Simulation summary

crystal; case; theory; remark; result
free-standing ZrO₂ slab (parent phase: monoclinic P21/c, orientation: (100), cation layers: 6); 2 added O (peroxo) per side per 28 Å² cell; HSE06 on r2SCAN+rVV10 geometries; "this method missed its lab check; the k-mesh can miss a band edge"; IP (bulk VBM, average of both sides) 10.00 eV
substrate-free Hf₀.₅Zr₀.₅O₂ film with a thickness of 6 cation layers, cut parallel to the (001) plane of the polar Pca21 crystal; polar c axis, alternating Hf and Zr planes, 2 O per 26 Å² cell on each surface replaced by 2 F apiece, surfaces labeled by the as-cut polarization; r2SCAN+rVV10; "not checked against measurements; the film left that phase as it relaxed, and what it became depends on the search; the k-mesh can miss a band edge"; "ionization energy (IE) of the surface toward which the polarization points 7.80 eV; IP (P⁻ surface) 7.80 eV; electron affinity (positive polarization face) 3.36 eV; P− surface electron affinity 3.36 eV; calculated electronic band gap (counting any surface states) 4.44 eV"